crystal	case	functional	remark	result
HI* → H* + I* elementary step on the (112) facet of tetragonal MoSi$_2$ (Si termination, 6.5 I/nm² precoverage)	slab cell with a surface area of 1.24 nm²	harmonic transition-state theory on optB88-vdW//rev-vdW-DF2	the same calculation in rev-vdW-DF2 missed its lab check on clean surfaces' barriers; the surface itself rearranges; the layer has a lower arrangement that the search missed	log10 of the forward rate constant in s⁻¹ at 200 °C 8.7; log10 of the forward rate constant in s⁻¹ at 300 °C 9.3; log10 of the forward rate constant in s⁻¹ at 400 °C 9.8
AlClF(a) → AlF(a) + Cl(a) on the Al-terminated (100) face of NiAl	-	harmonic transition-state theory on RPBE//rev-vdW-DF2	-	log10 of the forward rate constant in s⁻¹ at 200 °C 9.9; log10 of the forward rate constant in s⁻¹ at 300 °C 10.4; log10 of the forward rate constant in s⁻¹ at 400 °C 10.8; log10 of the reverse rate coefficient in s⁻¹ per surface site at 300 °C, for unit coverages of the reacting species 6.4
the reaction Co(CO)* → Co* + CO* on Si-terminated CoSi2(111)	-	harmonic transition-state theory on rev-vdW-DF2	this method missed its lab check on barriers; the barrier may be too low, as DFT didn't follow the whole path	log10 of the forward rate constant in s⁻¹ at 200 °C -4.2; log10 of the forward rate constant in s⁻¹ at 300 °C -1.3; log10 of the forward rate constant in s⁻¹ at 400 °C 0.8; log10 of the reverse rate coefficient in s⁻¹ per surface site at 300 °C, for unit coverages of the reacting species 3.4
loss of N(CH$_3$)$_2$ from surface-bound AlH(N(CH$_3$)$_2$), giving AlH* + N(CH$_3$)$_2$*, on Al/Ru-terminated RuAl(110)	-	harmonic transition-state theory on r2SCAN+rVV10//rev-vdW-DF2	the same calculation in rev-vdW-DF2 missed its lab check on barriers; the slab's lower magnetic state isn't used	log10 of the forward rate constant in s⁻¹ at 200 °C 0.6; log10 of the forward rate constant in s⁻¹ at 300 °C 2.4; log10 of the forward rate constant in s⁻¹ at 400 °C 3.7; log10 of the reverse rate coefficient in s⁻¹ per surface site at 300 °C, for unit coverages of the reacting species 9.9